crystal; system; theory; Hirshfeld partial charge on niobium [e]; minimum Hirshfeld charge on a single F atom [e]; highest net charge on an individual fluorine atom from Hirshfeld population analysis [e]; Hirshfeld ρ_s(Nb); Hirshfeld spin population on each F atom
gaseous NbF5(PMe3)⁺; doublet, in loosely held pieces, cation of: pentafluoro(trimethylphosphine)niobium; ωB97X-D3(BJ); 1.18; -0.28; -0.21; 0.00; 0.00